DFT results

According to GGA-PBEsol, MgCd2Hg2Te5 (I-4m2) (-1% [001] uniaxial strain) has a calculated minimum direct band gap of 0.244 eV.
At the PET-MAD-S 1.6 (machine-learned potential) level, HfPdSi (Pnma) ((001)-plane biaxial strain: +3%, cell clamped out of plane) shows an elastic strain energy of 32.28 meV atom⁻¹ and an average in-plane stress (tensile positive) of 10.17 GPa.